Calculated properties

Ag₆P₂Te₇S (Pm, No. 6) by DFT (PBEsol) → E_mix (ref. Ag₃PS₄ and Ag₃PTe₄, both Pmn21) 8.726 meV atom⁻¹
Ag₃PTe₂S₂ (Pc, No. 7) by r2SCAN meta-GGA (remark: doubtful: the cell and its end members may not have kept one structure) → E_mix (ref. Ag₃PS₄ and Ag₃PTe₄, both Pmn21) 18.73 meV atom⁻¹